DFT results

| Crystal | Case | Theory | Remark | ΔE<sub>ads</sub> for the molecularly adsorbed state (negative = stable) [eV] |
|---|---|---|---|---|
| a-SiO<sub>2</sub> with a surface OH coverage of 4.1 per nm² | tetrakis(tert-butoxo)hafnium adsorbed on a full inhibitor layer of butylphosphonic acid (bound by BuPO3H2 + OH* → PC4H10O3* + H2O; 3.4 per nm²), lateral cell area: 1.45 nm² | optB88-vdW//r2SCAN+rVV10 | not checked against measurements; crowded by its periodic images; one patch of a glass that a learned potential made; the slab has a lower form | -1.55 |